First-principles data

Cd2GeSiP4 [I-4] by HSE06 hybrid DFT => hole Fermi surface complexity factor (HSE06) 1.0, hole mass m$_{h}$ along the lowest-mass direction with the HSE06 hybrid functional 0.30 m0, maximum effective mass of holes over all directions with the HSE06 hybrid functional 0.53 m0, min[E$_{VB1}$(k) − E$_{VB2}$(k)] for the top two valence bands near the VBM (HSE06) 0.16 eV, assured p-type complexity factor at the HSE06 level 1.0, assured hole DOS mass m$_{dh}$ calculated with the HSE06 hybrid functional 0.43 m0
Ag2HgSiSeS3 [Cm] by HSE06 hybrid DFT => hole Fermi surface complexity factor (HSE06) 3.3, hole mass m$_{h}$ along the lowest-mass direction with the HSE06 hybrid functional 0.53 m0, maximum effective mass of holes over all directions with the HSE06 hybrid functional 12.98 m0, min[E$_{VB1}$(k) − E$_{VB2}$(k)] for the top two valence bands near the VBM (HSE06) 0.06 eV, assured p-type complexity factor at the HSE06 level 2.5, assured hole DOS mass m$_{dh}$ calculated with the HSE06 hybrid functional 1.81 m0
AgCu$_{3}$Ga$_{4}$Te$_{8}$ [P1] by HSE06 hybrid DFT => hole Fermi surface complexity factor (HSE06) 1.2, hole mass m$_{h}$ along the lowest-mass direction with the HSE06 hybrid functional 0.36 m0, maximum effective mass of holes over all directions with the HSE06 hybrid functional 0.43 m0, min[E$_{VB1}$(k) − E$_{VB2}$(k)] for the top two valence bands near the VBM (HSE06) 0.03 eV, assured p-type complexity factor at the HSE06 level 1.2, assured hole DOS mass m$_{dh}$ calculated with the HSE06 hybrid functional 0.44 m0
Al$_{2}$GeTe [I$\bar{4}$2d] by HSE06 hybrid DFT => hole Fermi surface complexity factor (HSE06) 0.8, hole mass m$_{h}$ along the lowest-mass direction with the HSE06 hybrid functional 0.40 m0, maximum effective mass of holes over all directions with the HSE06 hybrid functional 0.59 m0, min[E$_{VB1}$(k) − E$_{VB2}$(k)] for the top two valence bands near the VBM (HSE06) 0.08 eV, assured p-type complexity factor at the HSE06 level 0.8, assured hole DOS mass m$_{dh}$ calculated with the HSE06 hybrid functional 0.39 m0
ZnIn$_{2}$SnO$_{6}$ [R3] by HSE06 hybrid DFT => hole Fermi surface complexity factor (HSE06) 6.1, hole mass m$_{h}$ along the lowest-mass direction with the HSE06 hybrid functional 3.73 m0, maximum effective mass of holes over all directions with the HSE06 hybrid functional 5.02 m0, min[E$_{VB1}$(k) − E$_{VB2}$(k)] for the top two valence bands near the VBM (HSE06) 0.00 eV, assured p-type complexity factor at the HSE06 level 3.3, assured hole DOS mass m$_{dh}$ calculated with the HSE06 hybrid functional 7.58 m0
MgHgZn$_{2}$Se$_{4}$ [I$\bar{4}$2m] by HSE06 hybrid DFT => hole Fermi surface complexity factor (HSE06) 0.9, hole mass m$_{h}$ along the lowest-mass direction with the HSE06 hybrid functional 0.68 m0, maximum effective mass of holes over all directions with the HSE06 hybrid functional 0.89 m0, min[E$_{VB1}$(k) − E$_{VB2}$(k)] for the top two valence bands near the VBM (HSE06) 0.06 eV, assured p-type complexity factor at the HSE06 level 0.9, assured hole DOS mass m$_{dh}$ calculated with the HSE06 hybrid functional 0.68 m0
Ga$_{4}$SnSb$_{2}$Te [I$\bar{4}$2m] by HSE06 hybrid DFT => hole Fermi surface complexity factor (HSE06) 1.6, hole mass m$_{h}$ along the lowest-mass direction with the HSE06 hybrid functional 0.33 m0, maximum effective mass of holes over all directions with the HSE06 hybrid functional 0.33 m0, min[E$_{VB1}$(k) − E$_{VB2}$(k)] for the top two valence bands near the VBM (HSE06) 0.00 eV, assured p-type complexity factor at the HSE06 level 1.6, assured hole DOS mass m$_{dh}$ calculated with the HSE06 hybrid functional 0.46 m0
PrCd$_{3}$P$_{3}$ [P6$_{3}$/mmc] by HSE06 hybrid DFT (remark: without spin-orbit coupling) => hole Fermi surface complexity factor (HSE06) 2.2, hole mass m$_{h}$ along the lowest-mass direction with the HSE06 hybrid functional 0.34 m0, maximum effective mass of holes over all directions with the HSE06 hybrid functional 0.92 m0, min[E$_{VB1}$(k) − E$_{VB2}$(k)] for the top two valence bands near the VBM (HSE06) 0.00 eV, assured p-type complexity factor at the HSE06 level 2.2, assured hole DOS mass m$_{dh}$ calculated with the HSE06 hybrid functional 0.73 m0
RhSbAs [P2$_{1}$/c] by HSE06 hybrid DFT => hole Fermi surface complexity factor (HSE06) 5.4, hole mass m$_{h}$ along the lowest-mass direction with the HSE06 hybrid functional 0.24 m0, maximum effective mass of holes over all directions with the HSE06 hybrid functional 0.90 m0, min[E$_{VB1}$(k) − E$_{VB2}$(k)] for the top two valence bands near the VBM (HSE06) 0.04 eV, assured p-type complexity factor at the HSE06 level 2.9, assured hole DOS mass m$_{dh}$ calculated with the HSE06 hybrid functional 0.65 m0
TlGaTe$_{2}$ [I4/mcm] by HSE06 hybrid DFT => hole Fermi surface complexity factor (HSE06) 2.8, hole mass m$_{h}$ along the lowest-mass direction with the HSE06 hybrid functional 0.32 m0, maximum effective mass of holes over all directions with the HSE06 hybrid functional 3.78 m0, min[E$_{VB1}$(k) − E$_{VB2}$(k)] for the top two valence bands near the VBM (HSE06) 0.55 eV, assured p-type complexity factor at the HSE06 level 2.8, assured hole DOS mass m$_{dh}$ calculated with the HSE06 hybrid functional 0.92 m0
InP by HSE06 hybrid DFT => hole Fermi surface complexity factor (HSE06) 2.1, hole mass m$_{h}$ along the lowest-mass direction with the HSE06 hybrid functional 0.54 m0, maximum effective mass of holes over all directions with the HSE06 hybrid functional 0.54 m0, min[E$_{VB1}$(k) − E$_{VB2}$(k)] for the top two valence bands near the VBM (HSE06) 0.00 eV, assured p-type complexity factor at the HSE06 level 2.1, assured hole DOS mass m$_{dh}$ calculated with the HSE06 hybrid functional 0.88 m0
SrLuCuS$_{3}$ [Cmcm] by HSE06 hybrid DFT => hole Fermi surface complexity factor (HSE06) 1.3, hole mass m$_{h}$ along the lowest-mass direction with the HSE06 hybrid functional 0.66 m0, maximum effective mass of holes over all directions with the HSE06 hybrid functional 1.69 m0, min[E$_{VB1}$(k) − E$_{VB2}$(k)] for the top two valence bands near the VBM (HSE06) 0.02 eV, assured p-type complexity factor at the HSE06 level 1.3, assured hole DOS mass m$_{dh}$ calculated with the HSE06 hybrid functional 1.12 m0
SrZrSe3 [Pnma] by HSE06 hybrid DFT => hole Fermi surface complexity factor (HSE06) 1.1, hole mass m$_{h}$ along the lowest-mass direction with the HSE06 hybrid functional 0.26 m0, maximum effective mass of holes over all directions with the HSE06 hybrid functional 1.09 m0, min[E$_{VB1}$(k) − E$_{VB2}$(k)] for the top two valence bands near the VBM (HSE06) 0.13 eV, assured p-type complexity factor at the HSE06 level 1.1, assured hole DOS mass m$_{dh}$ calculated with the HSE06 hybrid functional 0.43 m0
AgSbSe [Pnma] by HSE06 hybrid DFT => hole Fermi surface complexity factor (HSE06) 0.8, hole mass m$_{h}$ along the lowest-mass direction with the HSE06 hybrid functional 0.26 m0, maximum effective mass of holes over all directions with the HSE06 hybrid functional 0.67 m0, min[E$_{VB1}$(k) − E$_{VB2}$(k)] for the top two valence bands near the VBM (HSE06) 0.11 eV, assured p-type complexity factor at the HSE06 level 0.8, assured hole DOS mass m$_{dh}$ calculated with the HSE06 hybrid functional 0.29 m0
AgCuInGaTe$_{4}$ [I$\bar{4}$] by HSE06 hybrid DFT => hole Fermi surface complexity factor (HSE06) 1.0, hole mass m$_{h}$ along the lowest-mass direction with the HSE06 hybrid functional 0.35 m0, maximum effective mass of holes over all directions with the HSE06 hybrid functional 0.47 m0, min[E$_{VB1}$(k) − E$_{VB2}$(k)] for the top two valence bands near the VBM (HSE06) 0.02 eV, assured p-type complexity factor at the HSE06 level 1.0, assured hole DOS mass m$_{dh}$ calculated with the HSE06 hybrid functional 0.43 m0
Ag$_{2}$GeS$_{3}$ [Cmc2$_{1}$] by HSE06 hybrid DFT => hole Fermi surface complexity factor (HSE06) 1.9, hole mass m$_{h}$ along the lowest-mass direction with the HSE06 hybrid functional 0.66 m0, maximum effective mass of holes over all directions with the HSE06 hybrid functional 3.24 m0, min[E$_{VB1}$(k) − E$_{VB2}$(k)] for the top two valence bands near the VBM (HSE06) 0.06 eV, assured p-type complexity factor at the HSE06 level 1.9, assured hole DOS mass m$_{dh}$ calculated with the HSE06 hybrid functional 1.78 m0
chalcopyrite BeSiAs2 [I-42d] by HSE06 hybrid DFT => hole Fermi surface complexity factor (HSE06) 2.0, hole mass m$_{h}$ along the lowest-mass direction with the HSE06 hybrid functional 0.37 m0, maximum effective mass of holes over all directions with the HSE06 hybrid functional 0.39 m0, min[E$_{VB1}$(k) − E$_{VB2}$(k)] for the top two valence bands near the VBM (HSE06) 0.00 eV, assured p-type complexity factor at the HSE06 level 2.0, assured hole DOS mass m$_{dh}$ calculated with the HSE06 hybrid functional 0.61 m0
CuCd$_{2}$GaSe$_{4}$ [I$\bar{4}$2m] by HSE06 hybrid DFT => hole Fermi surface complexity factor (HSE06) 1.5, hole mass m$_{h}$ along the lowest-mass direction with the HSE06 hybrid functional 0.87 m0, maximum effective mass of holes over all directions with the HSE06 hybrid functional 0.98 m0, min[E$_{VB1}$(k) − E$_{VB2}$(k)] for the top two valence bands near the VBM (HSE06) 0.01 eV, assured p-type complexity factor at the HSE06 level 1.5, assured hole DOS mass m$_{dh}$ calculated with the HSE06 hybrid functional 1.23 m0
black ZnP$_{2}$ by HSE06 hybrid DFT => hole Fermi surface complexity factor (HSE06) 4.3, hole mass m$_{h}$ along the lowest-mass direction with the HSE06 hybrid functional 0.18 m0, maximum effective mass of holes over all directions with the HSE06 hybrid functional 7.40 m0, min[E$_{VB1}$(k) − E$_{VB2}$(k)] for the top two valence bands near the VBM (HSE06) 0.00 eV, assured p-type complexity factor at the HSE06 level 4.3, assured hole DOS mass m$_{dh}$ calculated with the HSE06 hybrid functional 1.20 m0
Cu$_{3}$SbTe$_{3}$ [R$\bar{3}$] by HSE06 hybrid DFT => hole Fermi surface complexity factor (HSE06) 7.4, hole mass m$_{h}$ along the lowest-mass direction with the HSE06 hybrid functional 0.32 m0, maximum effective mass of holes over all directions with the HSE06 hybrid functional 0.96 m0, min[E$_{VB1}$(k) − E$_{VB2}$(k)] for the top two valence bands near the VBM (HSE06) 0.01 eV, assured p-type complexity factor at the HSE06 level 7.4, assured hole DOS mass m$_{dh}$ calculated with the HSE06 hybrid functional 1.55 m0
chalcopyrite CuBS$_{2}$ by HSE06 hybrid DFT => hole Fermi surface complexity factor (HSE06) 0.9, hole mass m$_{h}$ along the lowest-mass direction with the HSE06 hybrid functional 0.71 m0, maximum effective mass of holes over all directions with the HSE06 hybrid functional 0.90 m0, min[E$_{VB1}$(k) − E$_{VB2}$(k)] for the top two valence bands near the VBM (HSE06) 0.24 eV, assured p-type complexity factor at the HSE06 level 0.9, assured hole DOS mass m$_{dh}$ calculated with the HSE06 hybrid functional 0.78 m0
AgAlTe$_{2}$ [I$\bar{4}$2d] by HSE06 hybrid DFT => hole Fermi surface complexity factor (HSE06) 0.9, hole mass m$_{h}$ along the lowest-mass direction with the HSE06 hybrid functional 0.36 m0, maximum effective mass of holes over all directions with the HSE06 hybrid functional 0.64 m0, min[E$_{VB1}$(k) − E$_{VB2}$(k)] for the top two valence bands near the VBM (HSE06) 0.10 eV, assured p-type complexity factor at the HSE06 level 0.9, assured hole DOS mass m$_{dh}$ calculated with the HSE06 hybrid functional 0.47 m0
Cu$_{2}$HgSiSeS$_{3}$ [Cm] by HSE06 hybrid DFT => hole Fermi surface complexity factor (HSE06) 2.2, hole mass m$_{h}$ along the lowest-mass direction with the HSE06 hybrid functional 0.32 m0, maximum effective mass of holes over all directions with the HSE06 hybrid functional 2.09 m0, min[E$_{VB1}$(k) − E$_{VB2}$(k)] for the top two valence bands near the VBM (HSE06) 0.03 eV, assured p-type complexity factor at the HSE06 level 2.1, assured hole DOS mass m$_{dh}$ calculated with the HSE06 hybrid functional 1.08 m0
spinel Sn$_{3}$N$_{4}$ [Fd$\bar{3}$m] by HSE06 hybrid DFT => hole Fermi surface complexity factor (HSE06) 23.5, hole mass m$_{h}$ along the lowest-mass direction with the HSE06 hybrid functional 2.11 m0, maximum effective mass of holes over all directions with the HSE06 hybrid functional 2.11 m0, min[E$_{VB1}$(k) − E$_{VB2}$(k)] for the top two valence bands near the VBM (HSE06) 0.00 eV, assured p-type complexity factor at the HSE06 level 3.5, assured hole DOS mass m$_{dh}$ calculated with the HSE06 hybrid functional 5.46 m0